DFT results

NbFeP (space group F-43m)
functional: PBEsol
computed E_g (direct): 1.281 eV

YLuO3 (space group R32)
functional: r2SCANh
computed E_g (direct): 5.736 eV

Hf2ZrTiO8 (space group C222)
functional: PBEsol
computed E_g (direct): 3.001 eV

S6 Sn2 Zr1, freestanding sheet
functional: r²SCAN
computed E_g (direct): 1.391 eV

monoclinic Li2ZnGeO4 (lithium zinc germanate) (space group C2/m, #12)
functional: r²SCAN
computed E_g (direct): 3.554 eV

HfP2S6 (space group Fdd2)
functional: PBEsol
computed E_g (direct): 2.288 eV

cubic ordered InAs0.25Sb0.75 (space group P-43m, #215)
functional: HSE06
computed E_g (direct): 0.222 eV

orthorhombic Al1 B3 N4 (space group Imm2, #44), at 4.5 GPa
functional: HSE03
computed E_g (direct): 3.777 eV

tetragonal Ba1 O6 Pb1 Sn2 (space group P4/mmm, #123)
functional: HSE06@PBE
computed E_g (direct): 3.566 eV

zinc-blende cadmium telluride, (001) in-plane biaxial strain of +1.2%
functional: GW (G0W0@LDA)
computed E_g (direct): 1.063 eV
experiment: unstrained CdTe (F-43m): band gap = 1.56 eV (0 K)

tetragonal Cl5 Cs3 Zn1 (space group I4/mcm, #140), +1.5% strain applied along the [100] axis
functional: PBE
computed E_g (direct): 4.642 eV

monoclinic LuNbO4 (lutetium niobate) (space group P2/c, #13)
functional: PBEsol
computed E_g (direct): 3.595 eV